{"formula": "amorphous oxide with a metal composition of In:Ga:Zn = 3:1:1", "case": "O atom (bonded to 2 In and 2 Zn; to 2 In and 1 Zn without the defect; 2.63 Å from the defect) at an O vacancy holding one H (charge -1; as H on metal; the missing O was bonded to 2 In and 2 Zn; nearest metals Zn at 1.7 Å, In at 2.2 Å, Zn at 2.3 Å, In at 2.6 Å and Zn at 3.7 Å)", "xc": "DFT-r2SCAN", "remark": "not checked against measurements; a learned potential made the glass; it may ionize in a larger cell; metals trap two of the electrons, and in HSE06 such forms are almost never as stable as charge +1; without the cell's charged background, about 0.2 eV higher per unit of positive charge; with the core hole its sign may differ", "O 1s binding energy shift without final-state effects, relative to the O average in the defect-free film [eV]": 0.01, "initial-state chemical shift of the O 1s XPS binding energy from the same atom's defect-free value [eV]": 0.20}
{"formula": "amorphous In-Zn-O with In:Zn = 5:1", "case": "O atom (bonded to 3 In and 1 Zn; 3.51 Å from the defect) at an O vacancy holding one H (charge -1; as H on metal; the missing O was bonded to 4 In; nearest metals In at 1.7 Å, In at 2.4 Å, In at 2.4 Å, In at 2.8 Å and Zn at 3.4 Å)", "xc": "DFT-r2SCAN", "remark": "not checked against measurements; a learned potential made the glass; metals trap two of the electrons, and in HSE06 such forms are almost never as stable as charge +1; without the cell's charged background, about 0.2 eV higher per unit of positive charge; with the core hole its sign may differ", "O 1s binding energy shift without final-state effects, relative to the O average in the defect-free film [eV]": 0.03, "initial-state chemical shift of the O 1s XPS binding energy from the same atom's defect-free value [eV]": 0.20}
{"formula": "amorphous oxide with a metal composition of In:Ga:Zn = 3:2:1", "case": "O atom (bonded to 2 In, 1 Ga and 1 Zn; 3.65 Å from the defect) at an O vacancy (charge +2; the missing O was bonded to 2 In, 1 Ga and 1 Zn; nearest metals Ga at 2.0 Å, In at 2.1 Å, Zn at 2.2 Å, In at 2.2 Å and In at 3.4 Å)", "xc": "DFT-r2SCAN", "remark": "not checked against measurements; a learned potential made the glass; without the cell's charged background, about 0.2 eV higher per unit of positive charge; with the core hole its sign may differ", "O 1s binding energy shift without final-state effects, relative to the O average in the defect-free film [eV]": 0.36, "initial-state chemical shift of the O 1s XPS binding energy from the same atom's defect-free value [eV]": 0.44}
{"formula": "amorphous In-Ga oxide (In:Ga = 1:2)", "case": "O atom (bonded to 3 Ga; 3.95 Å from the defect) at interstitial H (charge -1; as H on metal; nearest metals Ga at 1.6 Å, In at 2.5 Å, Ga at 2.7 Å, Ga at 2.8 Å and In at 3.5 Å)", "xc": "DFT-r2SCAN", "remark": "not checked against measurements; a learned potential made the glass; usually not the lowest form at this charge; includes a lasting rearrangement of the glass; without the cell's charged background, about 0.2 eV higher per unit of positive charge; with the core hole its sign may differ", "O 1s binding energy shift without final-state effects, relative to the O average in the defect-free film [eV]": 0.29, "initial-state chemical shift of the O 1s XPS binding energy from the same atom's defect-free value [eV]": 0.04}
{"formula": "amorphous Ga-Zn-O with Ga:Zn = 1:1", "case": "O atom (bonded to 1 Ga and 2 Zn; 2.83 Å from the defect) at an O vacancy (charge 0; the missing O was bonded to 1 Ga and 3 Zn; nearest metals Zn at 1.6 Å, Zn at 1.6 Å, Zn at 1.9 Å, Ga at 2.2 Å and Ga at 3.2 Å)", "xc": "DFT-r2SCAN", "remark": "not checked against measurements; a learned potential made the glass; with the core hole its sign may differ", "O 1s binding energy shift without final-state effects, relative to the O average in the defect-free film [eV]": 0.37, "initial-state chemical shift of the O 1s XPS binding energy from the same atom's defect-free value [eV]": 0.23}
{"formula": "amorphous oxide with a metal composition of In:Ga:Zn = 1:2:1", "case": "O atom (neighbours Zn at 1.95 Å (which has 4 O), Ga at 1.95 Å (5 O), Ga at 2.02 Å (5 O), Zn at 2.03 Å (4 O)), defect-free, quenched sample 8", "xc": "DFT-r2SCAN", "remark": "not checked against measurements; a learned potential made the glass", "O 1s binding energy shift without final-state effects, relative to the O average in the defect-free film [eV]": 0.78}
{"formula": "amorphous In-Ga-O with In:Ga = 1:1", "case": "O atom (bonded to 1 In and 2 Ga; 3.40 Å from the defect) at an O vacancy holding two H (charge +2; as one H on metal and a hydroxyl; the missing O was bonded to 3 Ga; nearest metals Ga at 1.9 Å, Ga at 2.0 Å, Ga at 2.4 Å, In at 3.3 Å and Ga at 3.3 Å)", "xc": "DFT-r2SCAN", "remark": "not checked against measurements; a learned potential made the glass; without the cell's charged background, about 0.2 eV higher per unit of positive charge; with the core hole its sign may differ", "O 1s binding energy shift without final-state effects, relative to the O average in the defect-free film [eV]": 0.19, "initial-state chemical shift of the O 1s XPS binding energy from the same atom's defect-free value [eV]": -0.07}
{"formula": "amorphous In-Ga oxide (In:Ga = 2:1)", "case": "O atom (bonded to 3 In and 1 Ga; 2.57 Å from the defect) at an O vacancy (charge +2; the missing O was bonded to 2 In and 2 Ga; nearest metals In at 2.1 Å, Ga at 2.2 Å, In at 2.2 Å, Ga at 2.5 Å and Ga at 3.7 Å)", "xc": "DFT-r2SCAN", "remark": "not checked against measurements; a learned potential made the glass; without the cell's charged background, about 0.2 eV higher per unit of positive charge; with the core hole its sign may differ", "O 1s binding energy shift without final-state effects, relative to the O average in the defect-free film [eV]": 0.79, "initial-state chemical shift of the O 1s XPS binding energy from the same atom's defect-free value [eV]": 0.72}
{"formula": "amorphous Ga-Zn-O with Ga:Zn = 5:1", "case": "O atom (bonded to 2 Ga and 2 Zn; 2.78 Å from the defect) at an O vacancy with one H 2.9 Å away (charge -1; as H on metal; the missing O was bonded to 3 Ga; the metals nearest to the vacant site are Ga at 1.6 Å, Ga at 1.6 Å, Ga at 2.1 Å, Ga at 3.4 Å and Ga at 3.4 Å)", "xc": "DFT-r2SCAN", "remark": "not checked against measurements; a learned potential made the glass; metals trap two of the electrons; without the cell's charged background, about 0.2 eV higher per unit of positive charge; with the core hole its sign may differ", "O 1s binding energy shift without final-state effects, relative to the O average in the defect-free film [eV]": 0.04, "initial-state chemical shift of the O 1s XPS binding energy from the same atom's defect-free value [eV]": -0.09}
{"formula": "amorphous In-Zn-O with In:Zn = 1:2", "case": "O atom (bonded to 2 In and 2 Zn; 3.00 Å from the defect) at an O vacancy holding one H (charge +1; as H on metal; the missing O was bonded to 5 Zn; nearest metals Zn at 1.9 Å, Zn at 2.0 Å, Zn at 2.1 Å, Zn at 2.4 Å and Zn at 2.5 Å)", "xc": "DFT-r2SCAN", "remark": "not checked against measurements; a learned potential made the glass; without the cell's charged background, about 0.2 eV higher per unit of positive charge; with the core hole its sign may differ", "O 1s binding energy shift without final-state effects, relative to the O average in the defect-free film [eV]": -0.06, "initial-state chemical shift of the O 1s XPS binding energy from the same atom's defect-free value [eV]": -0.17}
{"formula": "amorphous In-Zn-O with In:Zn = 2:1", "case": "O atom (neighbours In at 2.04 Å (which has 6 O), In at 2.08 Å (5 O), In at 2.23 Å (3 O); 2.43 Å from the defect) at an O vacancy with one H 2.8 Å away (charge -1; as H on metal; the missing O was bonded to 3 In; the metals nearest to the vacant site are In at 1.4 Å, Zn at 2.0 Å, Zn at 2.4 Å, In at 2.5 Å and Zn at 3.2 Å)", "xc": "DFT-r2SCAN", "remark": "not checked against measurements; a learned potential made the glass; the structure isn't a minimum in HSE06; it may ionize in a larger cell; metals trap two of the electrons, and in HSE06 such forms are almost never as stable as charge +1; without the cell's charged background, about 0.2 eV higher per unit of positive charge; with the core hole its sign may differ", "O 1s binding energy shift without final-state effects, relative to the O average in the defect-free film [eV]": -0.08, "initial-state chemical shift of the O 1s XPS binding energy from the same atom's defect-free value [eV]": -0.50}
{"formula": "InGaZnO₄ (amorphous, quench rate = 3 K/ps)", "case": "O atom (bonded to 2 In, 1 Ga and 1 Zn; 3.27 Å from the defect) at an O vacancy holding one H (charge +1; as H on metal; the missing O was bonded to 1 In, 1 Ga and 1 Zn; nearest metals Zn at 1.8 Å, In at 2.0 Å, Ga at 2.5 Å, Ga at 3.3 Å and In at 3.7 Å)", "xc": "DFT-r2SCAN", "remark": "not checked against measurements; a learned potential made the glass; without the cell's charged background, about 0.2 eV higher per unit of positive charge; with the core hole its sign may differ", "O 1s binding energy shift without final-state effects, relative to the O average in the defect-free film [eV]": 0.29, "initial-state chemical shift of the O 1s XPS binding energy from the same atom's defect-free value [eV]": 0.14}
{"formula": "amorphous oxide with a metal composition of In:Ga:Zn = 2:3:1", "case": "O atom (bonded to 2 In and 1 Ga; 2.79 Å from the defect) at interstitial H (charge -1; as H on metal; nearest metals In at 1.9 Å, In at 2.0 Å, Ga at 2.7 Å, In at 3.1 Å and Zn at 3.2 Å)", "xc": "DFT-r2SCAN", "remark": "not checked against measurements; a learned potential made the glass; usually not the lowest form at this charge; includes a lasting rearrangement of the glass; without the cell's charged background, about 0.2 eV higher per unit of positive charge; with the core hole its sign may differ", "O 1s binding energy shift without final-state effects, relative to the O average in the defect-free film [eV]": -0.09, "initial-state chemical shift of the O 1s XPS binding energy from the same atom's defect-free value [eV]": -0.06}
{"formula": "amorphous oxide with a metal composition of In:Ga:Zn = 4:2:3", "case": "O atom (bonded to 1 In and 3 Zn; 2.96 Å from the defect) at an O vacancy holding two H (charge 0; as two H on metals; the missing O was bonded to 1 In, 1 Ga and 2 Zn; nearest metals Ga at 1.6 Å, Zn at 1.9 Å, In at 2.5 Å, Zn at 2.7 Å and Zn at 3.4 Å)", "xc": "DFT-r2SCAN", "remark": "not checked against measurements; a learned potential made the glass; with the core hole its sign may differ", "O 1s binding energy shift without final-state effects, relative to the O average in the defect-free film [eV]": -0.27, "initial-state chemical shift of the O 1s XPS binding energy from the same atom's defect-free value [eV]": 0.14}
{"formula": "amorphous In-Ga-Zn oxide (In:Ga:Zn = 2:1:1)", "case": "O atom (bonded to 2 In and 2 Zn; 2.89 Å from the defect) at an O vacancy holding one H (charge -1; as H on metal; the missing O was bonded to 2 In and 1 Ga; nearest metals In at 2.0 Å, In at 2.1 Å, Ga at 2.1 Å, Zn at 2.7 Å and Zn at 3.2 Å)", "xc": "DFT-r2SCAN", "remark": "not checked against measurements; a learned potential made the glass; it may ionize in a larger cell; metals trap two of the electrons, and in HSE06 such forms are almost never as stable as charge +1; without the cell's charged background, about 0.2 eV higher per unit of positive charge; with the core hole its sign may differ", "O 1s binding energy shift without final-state effects, relative to the O average in the defect-free film [eV]": 0.28, "initial-state chemical shift of the O 1s XPS binding energy from the same atom's defect-free value [eV]": 0.07}
{"formula": "amorphous In-Ga-Zn oxide (In:Ga:Zn = 1:1:2)", "case": "O atom (bonded to 1 In, 1 Ga and 1 Zn; 3.91 Å from the defect) at an O vacancy with one H 4.8 Å away (charge -1; as H on metal; the missing O was bonded to 1 In and 2 Zn; the metals nearest to the vacant site are In at 1.4 Å, Zn at 2.0 Å, Zn at 2.5 Å, Zn at 3.1 Å and Zn at 3.3 Å)", "xc": "DFT-r2SCAN", "remark": "not checked against measurements; a learned potential made the glass; metals trap two of the electrons, and in HSE06 such forms are almost never as stable as charge +1; without the cell's charged background, about 0.2 eV higher per unit of positive charge; with the core hole its sign may differ", "O 1s binding energy shift without final-state effects, relative to the O average in the defect-free film [eV]": 0.05, "initial-state chemical shift of the O 1s XPS binding energy from the same atom's defect-free value [eV]": -0.04}
{"formula": "amorphous In-Ga-Zn oxide (In:Ga:Zn = 1:3:6)", "case": "O atom (bonded to 1 In and 2 Ga; 2.00 Å from the defect) at interstitial H (charge +1; as a hydroxyl; nearest metals Zn at 2.3 Å, Ga at 2.5 Å, Ga at 2.6 Å, Zn at 2.7 Å and Ga at 3.1 Å)", "xc": "DFT-r2SCAN", "remark": "not checked against measurements; a learned potential made the glass; without the cell's charged background, about 0.2 eV higher per unit of positive charge; with the core hole its sign may differ", "O 1s binding energy shift without final-state effects, relative to the O average in the defect-free film [eV]": 0.51, "initial-state chemical shift of the O 1s XPS binding energy from the same atom's defect-free value [eV]": 0.19}
{"formula": "amorphous In-Zn-O with In:Zn = 1:1", "case": "O atom (bonded to 3 In and 1 Zn; 2.86 Å from the defect) at interstitial H (charge +1; as a hydroxyl; nearest metals Zn at 2.5 Å, In at 2.6 Å, In at 2.6 Å, In at 2.7 Å and In at 3.1 Å)", "xc": "DFT-r2SCAN", "remark": "not checked against measurements; a learned potential made the glass; includes a lasting rearrangement of the glass; without the cell's charged background, about 0.2 eV higher per unit of positive charge; with the core hole its sign may differ", "O 1s binding energy shift without final-state effects, relative to the O average in the defect-free film [eV]": 0.18, "initial-state chemical shift of the O 1s XPS binding energy from the same atom's defect-free value [eV]": -0.11}
{"formula": "amorphous Ga-Zn-O with Ga:Zn = 1:5", "case": "O atom (bonded to 4 Zn; 2.75 Å from the defect) at interstitial H (charge -1; as a hydroxyl; nearest metals Zn at 2.3 Å, Zn at 2.4 Å, Zn at 2.6 Å, Ga at 2.6 Å and Zn at 2.6 Å)", "xc": "DFT-r2SCAN", "remark": "not checked against measurements; a learned potential made the glass; metals trap two of the electrons, and in HSE06 such forms are almost never as stable as charge +1; includes a lasting rearrangement of the glass; without the cell's charged background, about 0.2 eV higher per unit of positive charge; with the core hole its sign may differ", "O 1s binding energy shift without final-state effects, relative to the O average in the defect-free film [eV]": -0.28, "initial-state chemical shift of the O 1s XPS binding energy from the same atom's defect-free value [eV]": -0.37}
{"formula": "amorphous oxide with a metal composition of In:Ga:Zn = 1:3:2", "case": "O atom (bonded to 2 Ga and 1 Zn; 2.85 Å from the defect) at interstitial H (charge -1; as H on metal; nearest metals Ga at 1.6 Å, Zn at 2.3 Å, Zn at 2.4 Å, Ga at 2.7 Å and Zn at 3.1 Å)", "xc": "DFT-r2SCAN", "remark": "not checked against measurements; a learned potential made the glass; usually not the lowest form at this charge; without the cell's charged background, about 0.2 eV higher per unit of positive charge; with the core hole its sign may differ", "O 1s binding energy shift without final-state effects, relative to the O average in the defect-free film [eV]": -0.31, "initial-state chemical shift of the O 1s XPS binding energy from the same atom's defect-free value [eV]": -0.33}
{"formula": "amorphous oxide with a metal composition of In:Ga:Zn = 1:4:1", "case": "O atom (bonded to 1 In, 1 Ga and 1 Zn; 3.32 Å from the defect) at an O vacancy holding one H (charge -1; as H on metal; the missing O was bonded to 1 In and 2 Ga; nearest metals In at 1.8 Å, Ga at 1.8 Å, Ga at 2.4 Å, Ga at 3.2 Å and Ga at 3.3 Å)", "xc": "DFT-r2SCAN", "remark": "not checked against measurements; a learned potential made the glass; metals trap two of the electrons, and in HSE06 such forms are almost never as stable as charge +1; without the cell's charged background, about 0.2 eV higher per unit of positive charge; with the core hole its sign may differ", "O 1s binding energy shift without final-state effects, relative to the O average in the defect-free film [eV]": -0.82, "initial-state chemical shift of the O 1s XPS binding energy from the same atom's defect-free value [eV]": -0.21}
{"formula": "amorphous oxide with a metal composition of In:Ga:Zn = 3:1:2", "case": "O atom (bonded to 4 In; 2.55 Å from the defect) at an O vacancy (charge +2; the missing O was bonded to 2 In, 1 Ga and 1 Zn; nearest metals In at 1.9 Å, Ga at 2.0 Å, In at 2.6 Å, In at 2.9 Å and Zn at 3.2 Å)", "xc": "DFT-r2SCAN", "remark": "not checked against measurements; a learned potential made the glass; includes a lasting rearrangement of the glass; without the cell's charged background, about 0.2 eV higher per unit of positive charge; with the core hole its sign may differ", "O 1s binding energy shift without final-state effects, relative to the O average in the defect-free film [eV]": -0.21, "initial-state chemical shift of the O 1s XPS binding energy from the same atom's defect-free value [eV]": 0.01}
{"formula": "amorphous In-Zn-O with In:Zn = 1:5", "case": "O atom (bonded to 2 In and 2 Zn; 3.07 Å from the defect) at an O vacancy holding one H (charge -1; as H on metal; the missing O was bonded to 1 In and 3 Zn; nearest metals Zn at 1.8 Å, Zn at 2.0 Å, Zn at 2.2 Å, In at 2.7 Å and Zn at 3.0 Å)", "xc": "DFT-r2SCAN", "remark": "not checked against measurements; a learned potential made the glass; it may ionize in a larger cell; metals trap two of the electrons, and in HSE06 such forms are almost never as stable as charge +1; includes a lasting rearrangement of the glass; without the cell's charged background, about 0.2 eV higher per unit of positive charge; with the core hole its sign may differ", "O 1s binding energy shift without final-state effects, relative to the O average in the defect-free film [eV]": 0.38, "initial-state chemical shift of the O 1s XPS binding energy from the same atom's defect-free value [eV]": 0.16}
{"formula": "amorphous oxide with a metal composition of In:Ga:Zn = 2:1:3", "case": "O atom (of a hydroxyl; neighbours Zn at 2.05 Å (which has 4 O), In at 2.20 Å (6 O), In at 2.50 Å (6 O); H at 0.970 Å; 0.97 Å from the defect) at interstitial H (charge +1; as a hydroxyl; nearest metals Zn at 2.4 Å, In at 2.5 Å, Zn at 2.7 Å, In at 2.7 Å and Ga at 3.0 Å)", "xc": "DFT-r2SCAN", "remark": "not checked against measurements; a learned potential made the glass; includes a lasting rearrangement of the glass; without the cell's charged background, about 0.2 eV higher per unit of positive charge; with the core hole its sign may differ", "O 1s binding energy shift without final-state effects, relative to the O average in the defect-free film [eV]": 0.77, "initial-state chemical shift of the O 1s XPS binding energy from the same atom's defect-free value [eV]": 1.08}